Simulation summary

vdW-DF-cx run on In2MoS2 (space group P-6m2) finished: enthalpy of formation = -0.52 eV atom⁻¹
r2SCAN0, of the electrons alone, at long wavelengths run on SrPrIO6 (space group P-31c, no. 163) finished: double refraction = 0.143, refractive index (RI) = 1.738
DFT (r2SCAN) run on LiBe2BO4 (space group Pmn21, no. 31), temperature: 300 finished: lattice thermal conductivity κL in the c direction at 300 K from the phonon BTE with the r2SCAN functional = 76.26 W/m-K
hybrid DFT (HSE06) run on LaBiO2Se (space group I41/amd, no. 141) finished: calculated band gap = 2.71 eV
strained cells' levels (r2SCAN, without spin-orbit coupling) run on In4S3 (space group C2/m, no. 12), temperature: 900, bands: hse06, carriers: holes, doping: 19 finished: DP constant for holes = 1.2 eV
hybrid DFT (HSE06) run on Cs2CdTe2 (space group Ibam, no. 72) finished: calculated Eg^dir = 2.87 eV
DFT (r2SCAN) run on Na2ZnSnGe4 (space group Cc, no. 9) finished: cell volume per atom = 22.2 Å3/atom
r2SCAN+rVV10 run on K4(O2)F2 (space group C2/m, no. 12) finished: enthalpy of formation = -2.06 eV atom⁻¹
hybrid DFT (HSE06) run on Be2Ga4Sn2SiO14 (space group P21, no. 4) finished: cell volume per atom = 10.3 Å3/atom
DFT (r2SCAN) run on GeS2 (space group I-42d, no. 122) finished: κL along a at 300 K (BTE, r2SCAN) = 6.55 W/m-K, b-axis κl at T = 300 K obtained by solving the BTE with the r²SCAN functional = 6.55 W/m-K, lattice thermal conductivity κL in the c direction at 300 K from the phonon BTE with the r2SCAN functional = 8.99 W/m-K, phonon mean free path at which the normalized cumulative κL reaches 0.5 (BTE with r2SCAN, T = 300 K) = 37.0 nm, average lattice thermal conductivity κL at 300 K without isotope scattering (Boltzmann transport equation, r2SCAN) = 7.57 W/m-K, proportion of heat-carrying phonon scattering due to four-phonon interactions in an r2SCAN BTE calculation at 300 K = 13.3 %
DFT (r2SCAN) run on SmNiH4 (space group Cmcm), (101) surface, no spin finished: workfunction = 3.48 eV
DFT (r2SCAN) run on Rb4K2O (space group I4/mmm, no. 139) finished: spectral width of the transparent region above the lowest plasmon frequency = 13.93 eV, hyperbolic bandwidth = 0.00 eV, chroma C* = 31, CIE L* = 82, colour coordinate a* = -3, CIELAB b* = 31